Calculated properties

With PBEsol, we obtain for boron- and gadolinium-codoped wurtzite AlN, with 16.7% and 16.7% of cation sites occupied, respectively (stress-free, one quasi-random Al32B8Gd8N48 cell, single domain) (remark: not checked against measurements) a C11 of 233 GPa, a C12 of 102 GPa, a C13 of 110 GPa, a C33 of 273 GPa and a C44 of 86 GPa. With PBEsol, we obtain for GaN (wurtzite), Sc content 16.7% of all cation sites, Sc in alternate (0001) layers only (stress-free, Ga40Sc8N48 cell, single domain) (remark: not checked against measurements) a C11 of 303 GPa, a C12 of 129 GPa, a C13 of 108 GPa, a C33 of 305 GPa and a C44 of 76 GPa. Calculations on zinc- and hafnium-codoped wurtzite AlN, with 25% and 25% of cation sites occupied, respectively (stress-free, one quasi-random Al24Zn12Hf12N48 cell, single domain) with HSE06 (remark: not checked against measurements) yield a C11 of 282 GPa, a C12 of 139 GPa, a C13 of 124 GPa, a C33 of 194 GPa and a C44 of 89 GPa. Calculations on wurtzite Al0.75Sc0.25N with Zr on 12.5% of the cation sites and compensating vacancies on 4.17% of the cation sites (stress-free, one quasi-random Al28Sc12Zr6N48 cell, single domain) with PBEsol (remark: not checked against measurements) yield a C11 of 267 GPa, a C12 of 156 GPa, a C13 of 124 GPa, a C33 of 172 GPa and a C44 of 104 GPa. With PBEsol, we obtain for Al0.83Sc0.17N (wurtzite), Lu content 2.08% of cation sites (stress-free, one quasi-random Al39Sc8LuN48 cell, single domain) (remark: not checked against measurements) a C11 of 322 GPa, a C12 of 141 GPa, a C13 of 124 GPa, a C33 of 255 GPa and a C44 of 97 GPa. Calculations on strontium- and titanium-codoped wurtzite AlN, with 12.5% and 12.5% of cation sites occupied, respectively (stress-free, one quasi-random Al36Sr6Ti6N48 cell, single domain) with PBEsol (remark: not checked against measurements) yield a C11 of 272 GPa, a C12 of 128 GPa, a C13 of 106 GPa, a C33 of 259 GPa and a C44 of 78 GPa. With PBEsol, we obtain for calcium- and silicon-codoped wurtzite AlN, with 8.33% and 8.33% of cation sites occupied, respectively (stress-free, one quasi-random Al40Ca4Si4N48 cell, single domain) (remark: not checked against measurements) a C11 of 331 GPa, a C12 of 128 GPa, a C13 of 109 GPa, a C33 of 307 GPa and a C44 of 95 GPa. With r2SCAN, we obtain for AlN (wurtzite), Fe content 4.17% of cation sites (stress-free, one quasi-random Al46Fe2N48 cell, single domain) (remark: not checked against measurements) a C11 of 399 GPa, a C12 of 138 GPa, a C13 of 108 GPa, a C33 of 377 GPa and a C44 of 119 GPa.